DFT results

DFT-r2SCAN predicts that Zn on Ga's site next to interstitial Li in zinc-blende GaAs (F-43m) (charge 0, atom: Li with 4 As at 2.46 to 2.53 Å, 1 Zn at 2.79 Å and 5 Ga at 2.88 to 2.95 Å, part of the defect) has a net Bader charge on Li in the ground state of 0.84 e.

DFT-r2SCAN predicts that Li on V's site in V2N (P-31m) has a Bader charge on Li of 0.85 e, an atomic magnetic moment of lithium of 0 μ_B, a defect relaxation volume of -0.6 Å3 and a minimum Li-N distance of 1.99 angstrom.